Calculated properties

Nb5N4 [Pm]
functional: r2SCAN meta-GGA
density ρ: 7.91 g/cm3
formation energy ΔE_cp relative to the most competing phases: 40 meV per atom
E_coh per atom: 6.90 eV/atom
DOS at E_F: 0.25 per eV per atom

TaW2Cr4B4 [I4/mmm]
functional: a learned potential, on a structure that the potential relaxed and DFT didn't
volume of the MLFF-optimized structure without DFT optimization: 10.51 Å3/atom
MLFF formation energy E_form of the MLFF-optimised structure without DFT re-optimisation: -0.281 eV/atom
MLP-predicted formation energy with respect to competing phases for a structure relaxed by the MLP only, without DFT: 140 meV per atom